Within G0W0@ωB97X-D3(BJ)//ωB97X-D3(BJ), gaseous Ir(iPr-amd)(CO)2 (name: dicarbonyl(N,N'-diisopropylacetamidinato)iridium) (remark: not checked against measurements) is found to have an E<sub>B</sub> of occupied level 31 (numbered from the HOMO, degenerate levels grouped) of 22.4 eV, an E<sub>B</sub> of occupied level 32 (numbered from the HOMO, degenerate levels grouped) of 23.7 eV, an E<sub>B</sub> of occupied level 33 (numbered from the HOMO, degenerate levels grouped) of 23.8 eV, an E<sub>B</sub> of occupied level 34 (numbered from the HOMO, degenerate levels grouped) of 25.2 eV, an E<sub>B</sub> of occupied level 35 (numbered from the HOMO, degenerate levels grouped) of 27.0 eV and an E<sub>B</sub> of occupied level 36 (numbered from the HOMO, degenerate levels grouped) of 29.4 eV.
Within G0W0@ωB97X-D3(BJ)//ωB97X-D3(BJ), gaseous Ir(acac)(chd) (name: (acetylacetonato)(1,3-cyclohexadiene)iridium) (remark: not checked against measurements) is found to have an E<sub>B</sub> of occupied level 31 (numbered from the HOMO, degenerate levels grouped) of 31.3 eV.